isolated Ta_ad on Cu(111) (biaxial tension, ε = 1.5%) | RPBE (remark: not checked against measurements) | hopping diffusion barrier in the easiest direction 0.044 eV